Computed values

- YCoFeSi2 [I-4m2]: HSE06 theoretical band gap 0.00 eV
- K$_4$ZnCdPbSn [#8]: HSE06 theoretical band gap 0.44 eV
- AgLaPdPtAl$_2$ [#10], 1:1 superlattice: optB88-vdW theoretical band gap 0.00 eV
- L11 PtCu [R-3m]: PBEsol theoretical band gap 0.00 eV